DFT results

Ti3Se5 (titanium selenide) [P-1], neutral selenium vacancy defect (Vac_{Se}) (site 4 of 5), 32-atom host supercell by r2SCAN meta-GGA => density of states within about 0.4 eV of the Fermi energy 0.710 states/eV per atom
AgGa2Se4 (silver gallium selenide) [P-42m], neutral interstitial oxygen (O_{i}), 28-atom host supercell by GGA-PBEsol => density of states within about 0.4 eV of the Fermi energy 0.293 states/eV per atom
CsCl-type CoSi [Pm-3m] by rMS-RPBEl => density of states within about 0.4 eV of the Fermi energy 0.536 states/eV per atom, spin polarisation near the Fermi level -62.42 %, maximum atom-resolved spin moment 0.884 Bohr magnetons
1T-TiTe2 by r2SCAN meta-GGA => density of states within about 0.4 eV of the Fermi energy 0.462 states/eV per atom
LaAg4Sn [F-43m] by r2SCAN meta-GGA => density of states within about 0.4 eV of the Fermi energy 0.501 states/eV per atom
SrCu2O3 (strontium copper oxide) [Pmmn] by GGA-PBEsol => density of states within about 0.4 eV of the Fermi energy 0.303 states/eV per atom
CaPdIn intermetallic [P31m], neutral interstitial nitrogen (N_{i}), 27-atom host supercell by WC => density of states within about 0.4 eV of the Fermi energy 0.452 states/eV per atom
HfNbSn2S8 (hafnium niobium tin sulfide), neutral sulfur vacancy defect (Vac_{S}) (site 5 of 8) in a sheet, 36-atom host supercell by HSE12s => density of states within about 0.4 eV of the Fermi energy 0.191 states/eV per atom
Nb2Ti2C3N [R-3m], hafnium incorporated on the titanium sublattice (Hf_{Ti}), substitution level 1/8 by r2SCAN meta-GGA => density of states within about 0.4 eV of the Fermi energy 0.335 states/eV per atom
Ca2Pt4GaSi3 [P-4m2] by r²SCAN+SOC => density of states within about 0.4 eV of the Fermi energy 0.472 states/eV per atom
Hf4TiCrC4 (hafnium titanium chromium carbide) [C2/m] by AM05 => density of states within about 0.4 eV of the Fermi energy 0.600 states/eV per atom
CoNiCuAl intermetallic [F-43m], gallium incorporated on the aluminum sublattice (Ga_{Al}), substitution level 1/8 by TM => density of states within about 0.4 eV of the Fermi energy 0.900 states/eV per atom
D024 ZrPt3 [P63/mmc], Y substituting for Zr (site 2 of 2), 1 in 8 by GGA-PBEsol => density of states within about 0.4 eV of the Fermi energy 0.339 states/eV per atom
Zn2Sc6CS [C2/m] by r2SCAN meta-GGA => density of states within about 0.4 eV of the Fermi energy 0.798 states/eV per atom, Hill shear modulus 46.71 GPa, aggregate Young's modulus Y (VRH) 117.7 GPa, enthalpy of mixing ΔH_mix from the Cmcm end members Sc3ZnC and Sc3ZnS -4.229 meV/atom, Poisson's ratio (Hill) 0.260, polycrystalline longitudinal elastic wave velocity v_l 6.091 km/s
Cu3Sr2S3O2 [Imm2] by v2-sregTM => density of states within about 0.4 eV of the Fermi energy 0.442 states/eV per atom
Ca4Au3Sb [I4/mmm], Pt substituting for Au (14-fold site), 1 in 12 by r2SCAN meta-GGA (remark: doubtful) => density of states within about 0.4 eV of the Fermi energy 0.420 states/eV per atom
AgPd7 [C2/m] by AM05 => density of states within about 0.4 eV of the Fermi energy 1.575 states/eV per atom
TaMo2N3 [P-31m], neutral Mo vacancy (site 1 of 3), 36-atom cell by TM (remark: doubtful: the average over energy may be far from the value at the Fermi level itself, and can even change the other way) => density of states within about 0.4 eV of the Fermi energy 0.359 states/eV per atom
LaRh2P2 (lanthanum rhodium phosphide) [Fmmm], tellurium incorporated on the phosphorus sublattice (Te_{P}) (4-fold site), substitution level 1/12 by HSE06 hybrid DFT => density of states within about 0.4 eV of the Fermi energy 0.315 states/eV per atom
Nb2CSb [R-3m] by DFT-LDA => density of states within about 0.4 eV of the Fermi energy 0.641 states/eV per atom
La2AgF8 (lanthanum silver fluoride) [C2/m], calcium incorporated on the lanthanum sublattice (Ca_{La}), substitution level 1/6 by r2SCAN meta-GGA => density of states within about 0.4 eV of the Fermi energy 0.201 states/eV per atom
CoAgCu5 [P1] by r2SCAN meta-GGA => density of states within about 0.4 eV of the Fermi energy 0.355 states/eV per atom, maximum atom-resolved spin moment 1.953 Bohr magnetons
HfRuRhIn intermetallic [F-43m], neutral antisite rhodium on the hafnium sublattice (Rh_{Hf}), 32-atom host supercell by r2SCAN meta-GGA (remark: doubtful: the average over energy may be far from the value at the Fermi level itself, and can even change the other way) => density of states within about 0.4 eV of the Fermi energy 0.301 states/eV per atom
NaMoCl6 (sodium molybdenum chloride) [R-3], neutral native chlorine interstitial (Cl_{i}), 32-atom host supercell by GGA-PBEsol => density of states within about 0.4 eV of the Fermi energy 0.457 states/eV per atom, spin polarisation near the Fermi level 62.59 %, total spin moment m_s of the cell 2.998 Bohr magnetons, maximum atom-resolved spin moment 0.891 Bohr magnetons
Ta3HfC2As2 [P3m1], neutral carbon vacancy defect (Vac_{C}) (next to 3 Hf and 3 Ta), 32-atom host supercell by HSE06 hybrid DFT => density of states within about 0.4 eV of the Fermi energy 0.280 states/eV per atom
MgIn9Ga2 [P4/mmm], Zn substituting for Ga, 1 in 4 by r2SCAN meta-GGA => density of states within about 0.4 eV of the Fermi energy 0.392 states/eV per atom
beta-ZrSi [Cmcm], lead incorporated on the silicon sublattice (Pb_{Si}), substitution level 1/12 by HISS => density of states within about 0.4 eV of the Fermi energy 0.268 states/eV per atom
Al4Sc2As5Se [C2] by HISS => density of states within about 0.4 eV of the Fermi energy 0.119 states/eV per atom, enthalpy of mixing ΔH_mix from the C2/m end members Sc6As5Se and Al6As5Se 70.19 meV/atom
Hf6Nb6Sn3Si (hafnium niobium tin silicide) [R-3] by r2SCAN meta-GGA => density of states within about 0.4 eV of the Fermi energy 0.879 states/eV per atom, enthalpy of mixing ΔH_mix from the R-3 end members Hf3Nb3Si2 and Hf3Nb3Sn2 -5.733 meV/atom
RuSn2 intermetallic [I4/mcm], manganese incorporated on the tin sublattice (Mn_{Sn}), substitution level 1/16 by HSE06 hybrid DFT => density of states within about 0.4 eV of the Fermi energy 0.455 states/eV per atom, spin polarisation near the Fermi level 3.65 %, total spin moment m_s of the cell 3.95 Bohr magnetons, maximum atom-resolved spin moment 4.448 Bohr magnetons
IrGe4 (iridium germanide) [P3_121], palladium incorporated on the germanium sublattice (Pd_{Ge}) (site 1 of 3), substitution level 1/24 by HSE06 hybrid DFT => density of states within about 0.4 eV of the Fermi energy 0.227 states/eV per atom
Co5Al6 [C2/m] by SOGGA => density of states within about 0.4 eV of the Fermi energy 0.464 states/eV per atom